Simulation summary

compound & space group & theory & result \\
\hline
CsNaTe & P4/nmm, tetragonal & r²SCAN+rVV10 & binding energy of the indirect exciton with the ions' screening 0.1054 eV; binding energy of the lowest exciton with the ions' screening 0.1054 eV; radius of the lowest exciton with the ions' screening 11.4 Å; phonon energy under which nine tenths of the ions' screening lies 23 meV; share by which the ions weaken the lowest exciton's binding 37 % \\
Ta₂NbN₅ & Cmcm, orthorhombic & r²SCAN & binding energy of the indirect exciton with the ions' screening 0.0019 eV; binding energy of the lowest exciton with the ions' screening 0.0019 eV; radius of the lowest exciton with the ions' screening 73.3 Å; share by which the ions weaken the lowest exciton's binding 95 %; phonon energy under which nine tenths of the ions' screening lies 112 meV \\